Calculated properties

## ZnMg3O4 (Pm-3m, cubic), -1% biaxial strain in the (001) plane
LDA results
calculated minimum vertical band gap: 3.747 eV